First-principles data

formula & symmetry & theory & nearest neighbours (Pd–Pd) [Å] & nearest neighbours (Pd–Ag) [Å] & nearest neighbours (Sc–Pd) [Å] \\
\hline
AgPd$_2$Sc$_2$ & C2/c & DFT-r2SCAN & 2.64 & 2.77 & 2.78 \\